hybrid DFT (HSE06) run on ZrO₂:(La,Nb) in the polar Pca2₁ phase, on 6.25% and 6.25% of cation sites respectively, zero stress, one Zr₂₈La₂Nb₂O₆₄ special quasirandom structure (SQS) (remark: not checked against measurements) finished: lattice constant a = 5.297 Å, lattice constant b = 5.092 Å, lattice constant c = 5.117 Å
r²SCAN+rVV10 run on pristine GaP(110), reaction PH3(g) → PH2* + H* (dissociative adsorption; PH2 goes to the Ga atom and H to the P atom) at two bonded surface atoms (bare Ga and bare P), 1.25 nm² supercell finished: change in the cell's outward dipole (at the transition state, from the surface before the step) = 0.20 e Å, change in the cell's outward dipole (with the products adsorbed, from the surface before the step) = -0.08 e Å
rev-vdW-DF2//r²SCAN+rVV10 run on α-cristobalite SiO2(101) with 4.9 single silanols per nm², reaction O-HfCl3* + Me2NNH2 → O-HfCl2(NHNMe2)* + HCl (co-reactant's ligand exchange; following O-H* + HfCl4 → O-HfCl3* + HCl; the grafted Hf is bonded to one O and one OH of the surface), 1.63 nm² cell (remark: r2SCAN+rVV10 missed its lab check on barriers; a barrierless path may exist; a lower path may exist; the saddle may be that of another motion) finished: activation barrier (from the adsorbed state) = 0.95 eV, transition-state energy (relative to the separated reactants) = -0.11 eV, reverse barrier (from an intermediate) = 0.45 eV, overall barrier (largest rise from any state to a later one, desorption included) = 1.27 eV
RPBE run on the (1 0 11)[010] symmetric tilt grain boundary in C11b MoSi2 (remark: not checked against measurements) finished: grain boundary energy = 2.005 J/m²
RPBE//rev-vdW-DF2 run on the reaction cyclo[CH(SiI3)CHCHCHCH]* → cyclo[CH(SiI2)CHCHCHCH]* + I* on Si-terminated C49-TiSi2(021) (axes a < c < b) (remark: not checked against measurements) finished: reaction energy (each species adsorbed separately) = -0.49 eV
harmonic transition-state theory on r²SCAN+rVV10//rev-vdW-DF2 run on reaction CoH(tmeda)Cl* → Co(tmeda)Cl* + H* on Al/Co-terminated CoAl(110), tmeda: tetramethylethylenediamine (remark: the same calculation in rev-vdW-DF2 missed its lab check on barriers; the energy of spin polarization is rev-vdW-DF2's; may be too high, as its change with spin is borrowed; the slab's lower magnetic state isn't used) finished: log10 of the backward rate constant in s⁻¹ (300 °C, per site at unit coverages) = 10.3
transition-state theory on optB88-vdW//r²SCAN+rVV10 run on amorphous TiO₂ surface bearing 4.1 OH groups per nm², reaction [C4H9S]* + Ru(tmm)(CO)3 → [C4H9S]Ru(tmm)(CO)2* + CO (Ru(tmm)(CO)3 = tricarbonyl(trimethylenemethane)ruthenium) at a full inhibitor layer of butanethiol (bound by BuSH + OH* → C4H9S* + H2O; 2.7 per nm²), 1.46 nm² surface unit cell, gas-phase pressure of 10 Pa (remark: not checked against measurements; from a constrained structure, not a true saddle; one patch of a glass that a learned potential made; with estimated vibrations) finished: Arrhenius activation energy of the reaction from the adsorbed state (250 °C) = 1.41 eV, log10 of the rate constant of the reaction from the adsorbed state in s⁻¹ (250 °C) = -0.9, log10 of the reverse rate constant in s⁻¹ (250 °C) = 10.1, log10 of the reaction probability per collision (250 °C) = -10.4
PBEsol ΔSCF on r²SCAN+rVV10 geometries run on bare (-111) surface of monoclinic HfO₂, O atom (bonded to C, and to Hf of the surface) of intact adsorbed hexafluoroacetylacetone (enol), surface coverage 0.76 nm⁻² (remark: not checked against measurements; at best metastable, as a reacted form is lower) finished: core-level O 1s binding-energy shift (relative to O bonded to C in gaseous Hhfac) = -2.04 eV
HSE06 on r²SCAN geometries run on non-crystalline In₂O₃, O atom (bonded to 3 In; to 4 In without the defect; 3.72 Å from the defect) at an O vacancy (charge +2; the missing O was bonded to 4 In; nearest metals In at 2.5 Å, In at 2.6 Å, In at 2.6 Å, In at 2.8 Å and In at 3.3 Å) (remark: such values missed their lab check; a learned potential made the glass) finished: quadrupole coupling C_Q of ¹⁷O = 5.52 MHz
HISS run on interstitial H near the interface of amorphous Al2O3 on amorphous In3GaZn2O8, 2.8 Å into the amorphous In3GaZn2O8 from interface 1, bonded to 1 O at charge +1, bonded to 1 In + 1 Zn at charge -1 (remark: one site in one model; shallow levels aren't counted; its depth differs with its charge) finished: stable charge across the gap of amorphous In3GaZn2O8 = 1 e
HSE06 ΔSCF on r²SCAN geometries run on non-crystalline InGaZnO₄, In atom (with a share of the trapped electrons; neighbours O at 2.08, 2.09 and 2.20 Å; nearest metal In at 2.75 Å; 2.76 Å from the defect) at interstitial H (charge -1; as a hydroxyl; nearest metals Zn at 2.4 Å, Ga at 2.4 Å, Zn at 2.5 Å, In at 2.7 Å and In at 2.8 Å) (remark: not checked against measurements; a learned potential made the glass; metals trap two of the electrons, and in HSE06 such forms are almost never as stable as charge +1; without the cell's charged background, about 0.2 eV higher per unit of positive charge) finished: core-level In 3d binding-energy shift (relative to its element's mean in the defect-free film) = -0.31 eV
ωB97M-V//ωB97X-D3(BJ) run on gaseous Ga(NH2)2⁺, cation of: diamidogallium finished: ground-state spin multiplicity = 1